Calculated properties

crystal & symmetry & method & magnetization M [μB per atom] \\
\hline
trigonal TcMg₂Sc₃ & P3̄m1 & r2SCAN+rVV10 & 0.00 \\